First-principles data

SiO2/Si3N4 stack, interstitial O (charge 0; 2.9 Å into the amorphous Si3N4 from the interface; nearest its centre are O at 0.0 Å, Si at 1.6 Å and Si at 1.6 Å) in a stack; PBEsol on HSE06 geometries (remark: atoms' shifts narrowly missed their lab check; one small model of the interface; atoms move off their sites); initial-state O 1s binding energy shift due to the defect, for a single atom 3.4 Å from the defect centre: 0.03 eV; initial-state Si 2p binding energy shift due to the defect, for a single atom 3.4 Å from the defect centre: 0.03 eV; initial-state Si 2p binding energy shift due to the defect, for a single atom 3.5 Å from the defect centre: 0.04 eV
(001) superlattice composed of the perovskites BaTiO3 and CaTiO3, 1 and 1 cation planes in turn, stress-free, space group Pmm2, pseudocubic axes a ≤ b; r2SCAN+rVV10 (remark: not checked against measurements; the cell is polar, so this may be a frozen ferroelectric's response); ionic polarisation (point-charge model, formal valences): 35.7 μC/cm²
cubic diamond (carbon), substitutional Ge atom paired with a substitutional Mg atom, charge +1, spin 1/2, about Cs symmetry, nucleus: Mg with 9 C at 1.83 to 2.12 Å and 1 Ge at 2.25 Å, part of the defect, 1.86 Å from the atom with the most spin; HSE06 (remark: the isotropic part lacks core polarization); smallest-magnitude principal value of the ²⁵Mg hyperfine tensor: 3.25 MHz; principal value of A(²⁵Mg) with the second-largest magnitude: 3.34 MHz; largest-magnitude ²⁵Mg A-tensor eigenvalue: -4.92 MHz
bixbyite In2O3 in Ia-3, Si on In's site, S6-symmetric In site, charge +1; PBEsol (partly with r2SCAN force constants) + T-matrix (remark: not checked against measurements; the defect's scattering is probably a little low; a charged defect's resonance can depend on the cell's size); frequency of the lowest phonon-scattering resonance, sharp or broad, determined from scattering phase shifts: 4.5 THz
surface step Co(CO)4(ads) → Co(CO)3(ads) + CO(ads) on Al/Co-terminated CoAl(110) with a preadsorbed CO coverage of 4.4 nm⁻², A = 0.91 nm²; harmonic transition-state theory on RPBE//rev-vdW-DF2 (remark: no saddle, as the path falls straight to the products; may be too fast, as any rise to the separated fragments isn't counted); log10 of the unblocked reaction probability per gas-surface encounter at 300 °C (no blocking by the layer): 0.0
Mo(NH3)P(PF3)(ad) → Mo(NH3)(PF3)(ad) + P(ad) on β-Mo2N(001) (Mo/N-terminated); r2SCAN+rVV10//rev-vdW-DF2 (remark: this method puts whole depositions too far uphill); energy change of the surface reaction, each species adsorbed on its own: 0.60 eV
bare monoclinic HfO2(-111), reaction SiMe3Cl → SiMe3* + Cl* (dissociative adsorption), 1.31 nm² cell; ωB97M-V//r2SCAN+rVV10 (remark: not checked against measurements; the product has a lower form); energy change on going from the separated reactants to the product: -2.37 eV
zincblende SiGe in F-43m, no. 216, Ta-for-Si substitution, an ordered alloy, charge 0, spin 1/2, about D2d symmetry, nucleus: Si with 4 Ge at 2.39 to 2.41 Å, 3.97 Å from the atom with the most spin, mean of 8 alike; PBEsol on HSE06 geometries; atomic spin population (Voronoi partitioning): 0.015 electrons
Mo(C6H6)2 on Ta-ended bare θ-TaN(0001), molecular adsorbate, areal density 1.12 nm⁻²; vdW-DF2 (remark: partly dissociated, with a bond stretched by over 18%; the surface is metastable, as it has a lower form); shortest adsorbate–surface Mo–Ta distance: 2.67 Å
hydroxylated m-ZrO2(-111) slab carrying 4.5 bridging OH groups per square nanometre, reaction O-H* + Ta(NMe2)5 → O-Ta(NMe2)4* + HNMe2 (first ligand exchange), simulation cell of area 1.33 nm²; r2SCAN+rVV10 (remark: charges from the smooth valence density); Bader charge on the reacting O atom in the transition state: -1.35 e; Bader charge on the reacting H atom in the transition state: 0.61 e; Bader charge on the reacting Ta atom in the transition state: 2.70 e; Bader charge on the reacting N atom in the transition state: -1.26 e
In_Hf near the a-HfO2/a-In3GaZn2O8 interface, d = 2.1 Å from interface 2 into a-HfO2, local coordination 7 × O; HSE06 (remark: one site in one model; involves a charge at which the stack's own anions bond to each other; this method missed its lab check; includes rebonding); ΔQ between the relaxed geometries of charge states +1 and -1: 12.9 amu^½ Å
aqueous reaction of water with the GaP model cluster Ga(OH)2(H2O)-PH2 that breaks the Ga–P bond, hydrolysis in pure water, 2 additional explicit water molecules; ωB97M-V/SMD//B3LYP-D4 (remark: this method missed its lab check; includes the metal's uptake of water; the metal may hold too few waters); free energy ΔG of the uncleaved intermediate (no group other than water added to the metal) measured from the separate reactants at 25 °C: 10.9 kJ/mol
InGaZnO4 (amorphous), In atom (bonded to 6 O; 3.23 Å from the defect) at an O vacancy with one H 4.1 Å away (charge -1; as H on metal; the missing O was bonded to 2 Ga and 1 Zn; the metals nearest to the vacant site are In at 2.0 Å, In at 2.1 Å, In at 2.4 Å, Ga at 2.8 Å and Ga at 3.5 Å); LAK on r2SCAN geometries (remark: such values missed their lab check, which had only other elements; a learned potential made the glass; it may ionize in a larger cell; metals trap two of the electrons, and in HSE06 such forms are almost never as stable as charge +1); C_Q(¹¹⁵In): 168 MHz
terminal O atom attached to only one Hf near the a-HfO2/monolayer MoS2 heterointerface, 1.4 Å into the amorphous HfO2 from interface 1, total charge 0, reaction: O-H + H′2 → O-H′ + HH′; HSE06+D3(BJ) (remark: one path at one site in one model; more than one step, with one saddle converged; not checked against measurements); E_a,fwd: 1.18 eV; reverse barrier: 1.18 eV
exchange reaction MoCl4(g) + Al(C2H5)3(g) → Mo(C2H5)Cl3(g) + Al(C2H5)2Cl(g); transition-state theory with Eckart tunneling on ωB97M-V//ωB97X-D3(BJ) (ωB97X-V for some structures) (remark: not checked against measurements; in ωB97M-V at 300 °C it's limited by collisions, so only an upper bound; a far lower saddle may exist; overstated, as the saddle lies below the reactants); log10 of the per-collision reaction probability at 100 °C in the high-pressure limit: 0.0; log10 of the per-collision reaction probability at 200 °C in the high-pressure limit: 0.0; log10 of the per-collision reaction probability at 300 °C in the high-pressure limit: 0.0; log10 of the per-collision reaction probability at 400 °C in the high-pressure limit: 0.0
amorphous Si3N4 with 4.3 NH2 and 4.3 NH per nm², band of the antisymmetric Si-C stretch of CH3 bonded to Si (mixed with the rock of CH3 bonded to Si; the lower in wavenumber of 2 such; 2 modes per cell) at the reacting site after the step N-H* + SiMe3(NMe2) → N-SiMe3* + HNMe2, 1.2 nm² cell; PBEsol (remark: such values missed their lab check in r2SCAN+rVV10; one small patch, and a learned potential made the glass; the product may have lower forms); harmonic band position averaged over modes with intensities as weights: 659 cm^-1
0.25 ML O(hcp)/Ru(0001)-(2×2), O atom (bonded to N) of intact adsorbed Co(CO)3(NO), at a coverage of 0.99/nm²; PBEsol ΔSCF on r2SCAN+rVV10 geometries (remark: not checked against measurements); O 1s binding energy shift relative to O bonded to N in gas-phase Co(CO)3(NO) (work function of the adsorbate-free surface added): -2.37 eV
pristine Cu(111), C atom (in C6H18N3Sn; bonded to 3 H and N; one of 6 alike) of reacted Sn(NMe2)4 (split into C6H18N3Sn (on Cu) and C2H6N (on Cu)), at a coverage of 0.67/nm²; RPBE ΔSCF on r2SCAN+rVV10 geometries (remark: not checked against measurements; other products may be lower); C 1s BE shift vs. C bonded to 3 H and N in Sn(NMe2)4(g) (WF of adsorbate-free surface added): -1.31 eV
wurtzite ZnO in P63mc, Ag on Zn's site next to a vacancy of Zn, net spin 2 μB at charge +1 and 1 μB at charge 0; DD-r2SCAN (remark: the spin is unsure); mass-weighted atomic displacement between the relaxed +1 and 0 charge states: 3.24 amu^½ Å; largest atomic displacement between the +1 and 0 charge states: 0.20 Å
trigonal LN, Au-for-Nb substitution, atoms exchanged with reservoirs of the pure elements; rev-vdW-DF2 with HSE06 band edges (remark: not checked against measurements); energy of defect formation with the Fermi level at the gap centre: 11.02 eV; preferred defect charge q with the electron chemical potential at mid-gap: 0.00 e
hydrogen-covered germanium (111) surface, reaction CH3(g) + H* → CH4(g) (abstraction by a radical) at a surface Ge atom, surface supercell of 1.25 nm²; RPBE//r2SCAN+rVV10 (remark: not checked against measurements; its electronic state is in doubt); reaction energy excluding product desorption (separated reactants to adsorbed products): -1.65 eV; energy of desorption of the gaseous product: -0.06 eV
cubic boron phosphide (BP) in F-43m, no. 216, N_P at the P core of the 30° Shockley partial dislocation, Burgers vector 1/6⟨112⟩, line along ⟨110⟩, glide plane (111), core structure: glide set, with its core atoms paired along the line, one defect per 12.8 Å of line; HSE06 on r2SCAN geometries (remark: the same calculation in r2SCAN missed its lab check in Si; includes the potential of a charged line, which depends on the cell); defect–dislocation binding energy at midgap E_F, q = -1 at the core and q = 0 in the bulk, positive for attraction: 0.91 eV
OH/4H-SiC(0001) (1 OH on every top-layer Si), F atom (in F5W; bonded to W) of the adsorbed product of the step O-H* + WF6 → O-WF5* + HF, at a coverage of 1.02/nm²; r2SCAN ΔSCF on r2SCAN+rVV10 geometries (remark: not checked against measurements; an idealized termination; the product may have lower forms); initial-state contribution to the fluorine 1s chemical shift from fluorine bonded to tungsten in WF6 vapour: -1.80 eV
reaction ScCp2Cl* → ScCpCl* + (Cp)* on Al/Sc-terminated Al3Sc(111) precovered with 6.9 CH3 per nm², A = 2.03 nm²; r2SCAN+rVV10//rev-vdW-DF2 (remark: the same calculation in rev-vdW-DF2 missed its lab check on clean surfaces' barriers; the barrier may be far too high, as the path may not begin at the reactant's lowest pose; DFT didn't follow the whole path); transition-state energy relative to the adsorbed reactant: 1.83 eV; transition-state energy referenced to the vapour-phase reactant: 0.99 eV
α-cristobalite SiO2(101) with 4.9 single silanols per nm², band of the C-C stretch of CH2 bonded to two C (mixed with the skeletal bend at CH2 bonded to two C; C-C stretch of CH2 bonded to C and N; one mode per cell) at the reacting site after the step O-H* + SiMe3(NC4H8) → O-SiMe2(NC4H8)* + CH4, 1.6 nm² cell; rev-vdW-DF2 (remark: not checked against measurements; the product may have lower forms); out-of-plane IR intensity per cell: 13 km/mol
gaseous Mn(OH)(acac), name: (acetylacetonato)(hydroxo)manganese; r2SCAN-D4//ωB97X-D3(BJ) (remark: not checked against measurements); vertical ionization potential: 7.77 eV; adiabatic ionisation energy: 6.99 eV; vertical EA: 0.31 eV; AEA: 0.59 eV; first VDE of the corresponding monoanion: 0.83 eV
monoclinic tungstic oxide (WO3) in P21/c, no. 14, Ru interstitial; DD-RSH-CAM; Ru–O nearest-neighbour bond length for charge +6: 1.84 Å; Ru–O nearest-neighbour bond length for charge +5: 1.92 Å; Ru–O nearest-neighbour bond length for charge +4: 1.91 Å; Ru–O nearest-neighbour bond length for charge +3: 1.95 Å; Ru–O nearest-neighbour bond length for charge +2: 2.01 Å; Ru–O nearest-neighbour bond length for charge +1: 2.00 Å
argutite (germanium oxide), Ru-for-Ge substitution, charge +1, spin 3/2, about D2h symmetry, nucleus: O with 2 Ge at 1.90 to 1.95 Å and 1 Ru at 1.91 Å, 1.91 Å from the atom with the most spin, mean of 4 alike; HSE06; a_iso(¹⁷O): -3.74 MHz; electron–nuclear dipolar coupling constant T for ¹⁷O (A∥ = A_iso + 2T): -6.31 MHz; ¹⁷O nuclear quadrupole coupling e²Qq/h: 6.36 MHz; asymmetry parameter η: 0.13; atomic spin population (Voronoi partitioning): 0.143 electrons; l = 0 projected spin population in the atom's PAW sphere: 0.002 electrons
cubic niobium metal (Nb) in Im-3m, no. 229, Nb-site Rh impurity at the edge dislocation (b = 1/2⟨111⟩), b = 1/2⟨111⟩, line direction ⟨112⟩, slip plane (110), defect spacing of 8.0 Å along the line; PBEsol (remark: the same calculation in r2SCAN missed its lab check in other metals); binding energy to the dislocation (positive = attractive): 0.19 eV
regular In–O bond near the Al2O3/cation-terminated In0.5Ga0.5As(001) interface, 0.5 Å into the amorphous Al2O3 from interface 1, the upper cation-terminated (001) face of In0.5Ga0.5As against Al2O3, total charge 0, reaction: In-O + H2O → In-OH + H-O; r2SCAN + transition-state theory with a kT/h prefactor (remark: one path at one site in one model; not checked against measurements); base-10 logarithm of the zero-point-corrected forward rate in s⁻¹ at 125 °C: 7.0; base-10 logarithm of the zero-point-corrected forward rate in s⁻¹ at 400 °C: 9.7
ferroelectric LiTaO3 in R3c, Ag on Li's site; DD-RSH-CAM (remark: a charge may not be stable); zero-phonon line for electron capture in charge state +1: 4.29 eV; reorganisation energy λ for electron capture by a centre of charge +1: 1.51 eV; avg. phonon energy (e⁻ capture at q = +1): 57 meV; lower bound on the HR factor for electron capture at charge +1: 26.3; classical nonradiative multiphonon (NMP) barrier for electron capture in charge state +1: 1.28 eV; photoluminescence peak energy for radiative recombination of a conduction-band electron with the defect in charge state +1: 2.78 eV
SiF2 adsorbate on the Si-terminated (021) surface of ZrSi2 (axis setting c < a < b); r2SCAN+rVV10//rev-vdW-DF2 (remark: the same calculation in rev-vdW-DF2 missed its lab check on binding energies); G_ads (harmonic), 10 Pa, 200 °C: -1.27 eV; G_ads (harmonic), 10 Pa, 300 °C: -1.02 eV; G_ads (harmonic), 10 Pa, 400 °C: -0.77 eV